First-principles data

r2SCAN+rVV10 gives hydroxylated bixbyite Y2O3(111), with 3.1 bridging OH per nm², after adsorbing 3.1 HCl per nm² (1.94 nm² cell) (remark: a rebuilt layer, which a real surface needn't reach; from a provisional projection) an ICOHP(H-O), mean for added H bonded to 1 O of -9.26 eV and a ⟨ICOBI⟩(H–O), added H, CN_O = 1 of 0.80.